stannite ZnCu2GeTe4, vanadium incorporated on the zinc sublattice, on 1 of 5 sublattice sites / DFT (LDA) (remark: doubtful: the run may have ended in a false, metastable or unconverged electronic or spin state) / total spin magnetic moment of the cell: 0.002 Bohr magnetons / maximum atom-resolved spin moment: 0.001 Bohr magnetons
W2CuCaO8 (P-1, No. 2), neutral copper on the tungsten site, simulation box of 36 atoms / vdW-DF-C09 / total spin magnetic moment of the cell: 2 Bohr magnetons / maximum atom-resolved spin moment: 0.797 Bohr magnetons